Calculated properties

Task: estimate the r2SCAN+SOC result for the (110) surface of TiTa2Ru4Al (P4/mmm) (10.9 Å film) (remark: doubtful: it includes the strain energy of another functional's geometry).
Answer: surface energy 2.41 J/m2

Q: What does r2SCAN+rVV10 give for the Pb₃SSeTe(110) surface (P2₁/m) (t_film = 7.7 Å)?
A: The ionization potential is 4.86 eV.

Task: estimate the DFT-LDA result for the (010) surface of In5Cl3I2 (C2/m) (7.2 Å film) (remark: doubtful: the cell's symmetry or starting geometry may have kept it from a lower structure).
Answer: ionization potential 5.27 eV

Task: estimate the MS1 result for Ta₃Al₂C (P4₁32).
Answer: formation energy -0.43 eV/atom

Task: estimate the DFT (PBEsol) result for Ag-site Li in LaAu₁₀Ag₂ (P1̄) (site fraction 1/4).
Answer: density of states within about 0.4 eV of the Fermi level 0.296 states/eV per atom

Task: estimate the r2SCAN meta-GGA result for Au-site Mg in K₄AuCuAs₂ (C2/m) (site fraction 1/4).
Answer: lattice constant a 7.806 Å, lattice constant b 10.01 Å, lattice constant c 5.888 Å and change in volume per atom 1.205 %

Q: What does PBEsol+D3 give for S-site Br (next to 1 Cd and 3 Hg) in ordered Mg₀.₁₂₅Cd₀.₁₂₅Hg₀.₇₅S (P4̄2m) (site fraction 1/16) (remark: doubtful: it includes the strain energy of another functional's geometry)?
A: The substitution energy is 0.50 eV.

Task: estimate the DFT (PBEsol) result for Mg-site Er (4-fold site) in hexagonal magnesium boron nitride (site fraction 1/24).
Answer: lattice constant a 3.563 Å, lattice constant c 16.04 Å, mean distance from the doped site to its 4 nearest neighbours 2.256 Å and change in volume per atom 1.571 %